Computed values

Formula, Space group, Case, Method, Result
CaHPZn, "P63mc, no. 186", -, DFT-PBEsol, elastic stiffness constant C13 30.67 GPa; elastic stiffness constant C33 112.4 GPa; elastic stiffness constant C44 49.25 GPa; Poisson's ratio (Voigt–Reuss–Hill average) 0.197; polycrystalline longitudinal elastic wave velocity vl 6.131 km s⁻¹; transverse wave speed cT in a polycrystalline solid 3.765 km s⁻¹
Ge2O6Zr, "P-31m, no. 162", -, DFT-PBEsol, lowest zone-centre optic mode frequency (negative when imaginary) 172.3 cm⁻¹
Ag2Al2Cu(10-11) surface, "R-3m, no. 166", 9.9 Å thick, HISS, mean density of states in a window of roughly ±0.2 eV centred on EF 0.267 states/eV per atom
Ti2Mo2N3, I4/mmm, "(100) surface, 8.4 Å film", DFT-r2SCAN, surface energy 1.78 J/m²
FeCo4Ni4, I4/mmm, "(001) surface, 3.5 Å film", PBEsol+DMFT, largest persistent d-electron local moment in the paramagnet 2.780 μB; max. d-shell μ_inst 2.904 μB
Al3LaSi, "I4mm, no. 107", "Ge_Al defect (5-fold site), 1-in-15 replacement", DFT-r2SCAN, substitution energy -0.18 eV
Ba2CaPbSe4, "P2/m, no. 10", -, DFT-HSE06, calculated band gap 2.75 eV
Sc2InSe, P63/mmc, "Fe substituting for In, 1 in 8", r2SCAN+rVV10, mean density of states in a window of roughly ±0.4 eV centred on EF 0.531 states/eV per atom; spin polarization near EF 1.14 %; total magnetic moment per cell 0.427 μB; largest local magnetic moment (spin contribution) 2.707 μB